DFT results

## splitting of Hf(OH)3-OHf(OH)3 (model cluster for HfO2) at its Hf–O bond by the HF2⁻ anion together with the NH4⁺ cation in aqueous medium, extra explicit H2O: 3, etchant: 1 mol/L, preassociated, pathway: metal binds incoming ligand first
PBE0-D3(BJ)/SMD//B3LYP-D4 results
remark: this method missed its lab check; includes the metal's uptake of water; the metal may hold too few waters; forms with a further bridge, which can be much lower, were left out
G_rel of the reactant complex (RC) at 25 °C, with the infinitely separated reactants set to zero: -64.9 kJ mol⁻¹
Gibbs free energy change at 25 °C from the separated reactants to transition state 1 (Hf-F bond-forming step): -42.1 kJ mol⁻¹
relative free energy of the pre-cleavage intermediate carrying a new non-aqua ligand on the metal (25 °C, sum of isolated reactants set to zero): -138.2 kJ mol⁻¹
ΔG(isolated reactants → transition state 2) for cleavage of the Hf–O bond at 25 °C: -73.8 kJ mol⁻¹
product-complex free energy at 25 °C, referenced to the free reactants: -104.9 kJ mol⁻¹

## acid attack by H3O⁺ on the phosphosilicate glass (PSG) model cluster PO(OH)2-OPO(OH)2 in water with hydrolysis of the P–O bond, 1 M etchant, 3 more waters treated explicitly, associative channel
DLPNO-CCSD(T)/CBS//B3LYP-D4 plus ωB97M-V/SMD solvation results
remark: this method missed its lab check; probably too high, as the hydronium must stay beside the bond
G_rel of the reactant complex (RC) at 25 °C, with the infinitely separated reactants set to zero: -4.2 kJ mol⁻¹
Gibbs free energy of the intermediate (adduct) relative to the separated reactants at 25 °C: 78.5 kJ mol⁻¹
G(TS2) − ΣG(isolated reactants) for P–O bond breaking with 3 H transfers at 25 °C: 85.7 kJ mol⁻¹
product-complex free energy at 25 °C, referenced to the free reactants: -17.2 kJ mol⁻¹

## the aqueous oxidation of the Ge-H bond of GeH(GeH3)2-H (a cluster model of germanium) by Cl2, 3 further explicit waters, etchant at 1 mol/L
PBE0-D3(BJ)/SMD//B3LYP-D4 results
remark: this method missed its lab check
G_rel of the reactant complex (RC) at 25 °C, with the infinitely separated reactants set to zero: 24.8 kJ mol⁻¹
product-complex free energy at 25 °C, referenced to the free reactants: -278.4 kJ mol⁻¹

## HF-assisted hydrolysis of the Si-F bond of SiH2(SiH3)-F (cluster model of halogen-etched Si) in water, 1 M etchant, 3 more waters treated explicitly, associative channel
r2SCAN-D4/SMD//B3LYP-D4 results
remark: this method missed its lab check
G_rel of the reactant complex (RC) at 25 °C, with the infinitely separated reactants set to zero: 27.4 kJ mol⁻¹
Gibbs free energy of the intermediate (adduct) relative to the separated reactants at 25 °C: 32.3 kJ mol⁻¹
G(TS2) − ΣG(isolated reactants) for Si–F bond breaking with 2 H transfers at 25 °C: 54.8 kJ mol⁻¹
product-complex free energy at 25 °C, referenced to the free reactants: 34.0 kJ mol⁻¹

## Si-Si bond cleavage in SiF3-SiH3 (a cluster model of silicon) by HF in aqueous solution, 1 M etchant, 3 more waters treated explicitly, associative channel
r2SCAN-D4/SMD//B3LYP-D4 results
remark: this method missed its lab check
G_rel of the reactant complex (RC) at 25 °C, with the infinitely separated reactants set to zero: 22.1 kJ mol⁻¹
Gibbs activation energy ΔG‡ of TS1 measured from the separate reactants (2 H transfers with formation of the Si-F bond, 25 °C): 22.9 kJ mol⁻¹
Gibbs free energy of the intermediate (adduct) relative to the separated reactants at 25 °C: 4.1 kJ mol⁻¹
Gibbs energy of the second transition state relative to the separated reactants (Si-O forms, Si-Si breaks and H transfer, 25 °C): 94.1 kJ/mol
product-complex free energy at 25 °C, referenced to the free reactants: -104.0 kJ mol⁻¹

## aqueous cleavage of the Si-Si bond of SiH2(OH)-SiH2CH3 (a cluster model of carbon-doped silicon) by water, 3 additional explicit water molecules, pure water, direct pathway without an adduct
DLPNO-CCSD(T)/CBS//B3LYP-D4 plus ωB97M-V/SMD solvation results
remark: this method missed its lab check
G_rel of the reactant complex (RC) at 25 °C, with the infinitely separated reactants set to zero: 17.6 kJ mol⁻¹
ΔGTS vs. isolated reactants (Si–O formation + Si–Si scission + 4 H transfers, T = 25 °C): 141.1 kJ mol⁻¹
product-complex free energy at 25 °C, referenced to the free reactants: -85.6 kJ mol⁻¹

## aqueous-phase reaction Ge(SiH3)2(OH)-GeH3 + H2O (Ge–Ge cleavage, SiGe cluster model), associative route in pure H₂O, 3 explicit waters in addition to the reactants
PBE0-D3(BJ)/SMD//B3LYP-D4 results
remark: this method missed its lab check
G_rel of the reactant complex (RC) at 25 °C, with the infinitely separated reactants set to zero: 10.6 kJ mol⁻¹
ΔG(INT1, adduct) at 25 °C relative to separated reactants: 124.8 kJ mol⁻¹
Gibbs energy change from the separated reactants to transition state 2 (Ge–Ge bond scission) at 25 °C: 141.4 kJ mol⁻¹
G_rel of intermediate 2 after bond scission and attachment of a new group to the center (25 °C, reference: separated reactants): 137.6 kJ mol⁻¹
free-energy change for forming the third intermediate (cleaved bond, new group at the reaction centre) from the separated reactants at 25 °C: 131.3 kJ mol⁻¹
product-complex free energy at 25 °C, referenced to the free reactants: 29.9 kJ mol⁻¹

## the aqueous cleavage of the Si-O bond of Si(OSiH3)(OH)2-OSiH3 (a cluster model of SiO2) by H3PO4 with H3O⁺, 3 further explicit waters, etchant at 1 mol/L, its parts already together, associative path
PBE0-D3(BJ)/SMD//B3LYP-D4 results
remark: this method missed its lab check
G_rel of the reactant complex (RC) at 25 °C, with the infinitely separated reactants set to zero: 12.8 kJ mol⁻¹
Gibbs free energy change at 25 °C from the separated reactants to transition state 1 (Si-O bond-forming step): 63.3 kJ mol⁻¹
ΔG(INT1, adduct) at 25 °C relative to separated reactants: 51.0 kJ mol⁻¹
ΔG of TS2 vs. separated reactants (H transfer, 25 °C): 58.5 kJ mol⁻¹
second-intermediate free energy referenced to the free reactants (adduct, 25 °C): 61.0 kJ mol⁻¹
product-complex free energy at 25 °C, referenced to the free reactants: 28.2 kJ mol⁻¹

## Sn-O hydrolysis step in acidic wet etching of SnO2 (modeled by the Sn(OH)2F-OSn(OH)3 cluster) with aqueous H3O⁺, hydrolysis reaction, 3 additional explicit waters, etchant concentration 1 mol/L
PBE0-D3(BJ)/SMD//B3LYP-D4 results
remark: this method missed its lab check; includes the metal's uptake of water; the metal may hold too few waters; forms with a further bridge, which can be much lower, were left out
G_rel of the reactant complex (RC) at 25 °C, with the infinitely separated reactants set to zero: -75.5 kJ mol⁻¹
ΔG‡ (Sn–O cleavage, 25 °C, vs. separated reactants): -36.3 kJ mol⁻¹
product-complex free energy at 25 °C, referenced to the free reactants: -65.4 kJ mol⁻¹

## aqueous cleavage of the Sn-O bond of Sn(OH)3-OSn(OH)2CH3 (a cluster model of a tin-oxo resist) by OH⁻, hydrolysis reaction, 3 additional explicit waters, etchant concentration 1 mol/L
PBE0-D3(BJ)/SMD//B3LYP-D4 results
remark: this method missed its lab check; includes the metal's uptake of water; the metal may hold too few waters; forms with a further bridge, which can be much lower, were left out
G_rel of the reactant complex (RC) at 25 °C, with the infinitely separated reactants set to zero: -66.2 kJ mol⁻¹
ΔG‡ (Sn–O cleavage, 25 °C, vs. separated reactants): -43.8 kJ mol⁻¹
product-complex free energy at 25 °C, referenced to the free reactants: -57.4 kJ mol⁻¹

## aqueous Ge-Si scission with NH3 as the etching species (GeH2(SiH3)-SiH3 cluster for SiGe), 3 additional explicit water molecules, 1 M etchant, direct pathway without adduct formation
ωB97M-V/SMD//B3LYP-D4 results
remark: this method missed its lab check
G_rel of the reactant complex (RC) at 25 °C, with the infinitely separated reactants set to zero: 28.0 kJ mol⁻¹
Gibbs free energy of the intermediate (bond cleaved, new group on the central atom) relative to the separated reactants at 25 °C: 159.8 kJ mol⁻¹
ΔG(separated reactants → TS2) at 25 °C with 2 H transfers in TS2: 176.1 kJ mol⁻¹
product-complex free energy at 25 °C, referenced to the free reactants: 39.3 kJ mol⁻¹

## SiH(SiH3)2-H + F⁻ (aqueous Si-H cleavage, Si cluster model), 1 further explicit water, etchant at 1 mol/L, associative path
PBE0-D3(BJ)/SMD//B3LYP-D4 results
remark: this method missed its lab check; with so few waters the separated reactants lie too high, so the etchant seems too reactive
G_rel of the reactant complex (RC) at 25 °C, with the infinitely separated reactants set to zero: 24.7 kJ mol⁻¹
Gibbs free energy change at 25 °C from the separated reactants to transition state 1 (Si-F bond-forming step): 30.3 kJ mol⁻¹
Gibbs free energy of the intermediate (adduct) relative to the separated reactants at 25 °C: 15.7 kJ mol⁻¹
ΔG(TS2, Si–H cleavage + H transfer) vs. separated reactants at 25 °C: 78.4 kJ mol⁻¹
product-complex free energy at 25 °C, referenced to the free reactants: -20.9 kJ mol⁻¹